First-principles data

r2SCAN run on FrVTe2 [C2/c], (001) surface, 8.5 Å film finished: average nearest-neighbor distance = 2.934 Å, film thickness measured between the outermost atomic centers = 7.912 Å, min. internuclear distance = 2.481 Å
AM05 run on Ba2TiNbO6 [P4/mmm], neutral Nb interstitial, 30-atom cell, from the pure elements (remark: doubtful: it includes the strain energy of another functional's geometry) finished: formation energy = 6.50 eV
HSE06+D3(BJ) run on β-GaS [P6₃/mmc], I_{S}, 1 out of 16 (remark: doubtful: it includes the strain energy of another functional's geometry) finished: substitution energy = 2.11 eV
HSE06 run on Cu₂GeSSe₂ [Cmc2₁], (100)-oriented surface, 17.3 Å thick finished: conduction band minimum below the vacuum level = 4.11 eV
HSE06 run on Ni₂HfSi₂ [I4/mmm], Pb_{Hf}, 1 out of 5 finished: substitution energy = 4.52 eV
N12-SX run on MgCs₂Cl₄ [I4/mmm], (100)-oriented surface, 10.1 Å thick finished: calculated direct band gap = 5.634 eV
HSE06 run on RuSc₂LiO₆ [P2₁/c], neutral V_{Ru}, simulation box of 40 atoms (remark: not the ground state) finished: calculated largest gap near EF = 0.381 eV, calculated occupied-unoccupied gap = 0.381 eV, total spin magnetic moment of the cell = 4 μ_B, largest local magnetic moment (spin contribution) = 1.253 μ_B
PET-OMAD-S (machine-learned potential) run on CaBa₃ [P4/mmm], neutral Neᵢ, in the calcium-rich limit, using a cell of 32 atoms finished: formation energy = 1.02 eV
HSE06 run on CaRa₂SeO₆ [Fm3̄m], (110)-oriented surface, 8.8 Å thick finished: ionization potential (IP) = 5.87 eV
PBEsol run on Pd₅Y₂Ge₂ [P4/mmm] finished: formation energy = -0.88 eV per atom
r2SCAN run on Cu₂Ni₂Ru [R3̄m], (101̄1)-oriented surface, 8.8 Å thick finished: mean density of states in a window of roughly ±0.2 eV centred on EF = 1.100 states/eV per atom
r2SCAN+D3(BJ)-ATM run on Al₂CuAu₄Mg [R3̄m], (101̄0)-oriented surface, 6.4 Å thick (remark: doubtful: the cells may differ in a second way, such as a distortion that only some of them made, so their differences needn't come from the stated change) finished: E_surf = 1.21 J m-2
PBEsol run on CuSrAs [I4₁md], neutral V_{Cu}, simulation box of 54 atoms finished: mean density of states in a window of roughly ±0.4 eV centred on EF = 0.274 states/eV per atom
PBEsol+DMFT run on Ir₃NbSi₂ [P4/mmm] finished: calculated band gap Eg = 0.00 eV
r2SCAN+D3(BJ)-ATM run on In₃P₂O₈ [I4̄3d] finished: formation energy = -2.11 eV per atom
HSE06+D3(BJ) run on Sn₃O₄ [P2₁/c], As_{O} (site 1 of 2), 1 out of 16 (remark: doubtful: it includes the strain energy of another functional's geometry) finished: substitution energy = 5.51 eV
SG4 run on AgAlO2 [P63/mmc], (10-10) surface, 5.0 Å film finished: calculated direct band gap = 2.637 eV
HSE06 run on Nb2VWC3 [R3m], (11-20) surface, 7.7 Å film finished: mean density of states in a window of roughly ±0.2 eV centred on EF = 0.306 states/eV per atom
r2SCAN run on CrNi14Cu [P4/mmm] finished: mean density of states in a window of roughly ±0.4 eV centred on EF = 1.163 states/eV per atom, spin polarization around the Fermi energy = -47.71 %, largest local magnetic moment (spin contribution) = 2.693 μ_B
TASK run on NiS₆F₂ [C2/m] (remark: not the ground state) finished: direction-averaged hole mass mh (harmonic mean) = 2.180 m0, largest local magnetic moment (spin contribution) = 1.671 μ_B
r2SCAN run on InAlW₂O₈ [Cm] finished: formation energy = -2.39 eV per atom
CAM-B3LYP+SOC run on HgCd₂Se₂Te [Imm2], S_{Te}, 1 out of 5 finished: calculated largest gap near EF = 2.831 eV, calculated occupied-unoccupied gap = 2.831 eV
PBEsol run on Al₃In₂P₄Sb [R3m] finished: calculated band gap Eg = 0.48 eV
HSE06 run on Sr₂Ca₂SbBiO [I4mm], (100)-oriented surface, 11.9 Å thick (remark: doubtful: it includes the strain energy of another functional's geometry) finished: E_surf = 0.93 J m-2
PBEsol+DMFT run on AlMn [Pm3̄m], (110)-oriented surface, 18.5 Å thick finished: calculated band gap Eg = 0.00 eV
r2SCAN run on Ga₄Rh [P4̄2₁c] finished: unit-cell parameter a = 4.950 Å, c-axis lattice parameter = 6.559 Å, mass density = 7.889 g/cc, average nearest-neighbor distance = 2.538 Å, min. internuclear distance = 2.538 Å
r2SCAN run on Ir₃RuCa₂Si₄ [P4̄m2], Fe_{Ru}, 1 out of 4 finished: mean density of states in a window of roughly ±0.4 eV centred on EF = 0.450 states/eV per atom
PBEsol run on BaNbO3 [P63/mmc] finished: mean density of states in a window of roughly ±0.4 eV centred on EF = 0.216 states/eV per atom
r2SCAN run on CdHg4Se3Te2 [Cm], neutral Hg vacancy (site 1 of 4), 30-atom cell, from the pure elements (remark: doubtful) finished: formation energy = 1.90 eV
PBEsol run on WMoRu3Co3 [P-6m2] finished: mean density of states in a window of roughly ±0.4 eV centred on EF = 0.932 states/eV per atom
PBEsol run on InAl2P2As [P63mc] finished: direction-averaged hole mass mh (harmonic mean) = 0.243 m0, shear modulus (VRH average) = 36.52 GPa, isotropic Young's modulus in the Voigt–Reuss–Hill (VRH) scheme = 94.13 GPa, second-order elastic constant C11 = 126.7 GPa, second-order elastic constant C12 = 52.20 GPa
r2SCAN run on Sc5IrIn4 [P4/mmm], (110) surface, 6.7 Å film finished: spin polarization around the Fermi energy = -0.26 %